First-principles data

- rhombohedral Ac2GaLaN3 in No. 166: r2SCAN net magnetic moment μ 0.00 μB/atom
- monoclinic Cu2GeMgO4 in No. 7: r2SCAN net magnetic moment μ 0.00 μB/atom
- monoclinic Cd8Mg7SnTe32Zn16 in No. 8: HSEsol net magnetic moment μ 0.00 μB/atom
- hexagonal B10CdHf2Nb2O2Ti2 in No. 187: r2SCAN net magnetic moment μ 0.00 μB/atom
- tetragonal Gd3N11Si6 in No. 100: r2SCAN (remark: the magnetic order is undecided) net magnetic moment μ 0.35 μB/atom
- orthorhombic Au2BaTe2 in No. 69: r2SCAN+rVV10 net magnetic moment μ 0.00 μB/atom
- monoclinic F32Ge7Hf3SiTc in No. 6: r2SCAN+rVV10 (remark: the magnetic order is undecided) net magnetic moment μ 0.11 μB/atom
- rhombohedral CaO6Pb2Sr in No. 146: r2SCAN net magnetic moment μ 0.00 μB/atom